DFT results

Al2O3 [Pbcn], V substituting for Al, 12.5% V | HSE06 | lattice constant a 7.053 Å | lattice constant b 4.829 Å | lattice constant c 4.969 Å | mean distance from the doped site to its 6 nearest neighbours 2.010 Å | change in volume per atom 2.268 %
(001)-oriented F4MgMn surface [C2/c, no. 15], 7.3 Å thick film | vdW-DF2 | net moment 0.83 μB/atom
Ni2Si, (100) film, about 8 Å thick, with Pd for the outermost Ni | HSE06 | density of states within about 0.2 eV of the Fermi level 0.220 states/eV per atom
In2MnZr2S6 [C2/m], (010) surface, 16.3 Å film | HISS (remark: not the ground state) | ionization energy 5.52 eV
HfTa4CN3 [Cm] | vdW-DF-cx (remark: doubtful: it includes the strain energy of another functional's geometry) | energy of formation -1.23 eV/atom
RuV3 [Cmcm, no. 63], tantalum-for-vanadium substitution (site 1 of 2), 4.17% Ta substitution | PBEsol | density of states within about 0.4 eV of the Fermi level 0.685 states/eV per atom
Rh3Pt13 [Amm2] | LDA | density of states within about 0.4 eV of the Fermi level 1.599 states/eV per atom
ScOBr [Pmmn], sheet, 3 layers | HSE06+D3(BJ) | mean electron mass 1.05 m_e